DFT results

r2SCAN gives Co2Ta9S6 [P-62m] a bulk modulus of 138 GPa.

r2SCAN predicts that WC-type ZrSe [P-6m2] has a γ (most stable face and termination) of 1.20 J/m2 and a work function Φ for the most stable facet and termination of 3.99 eV.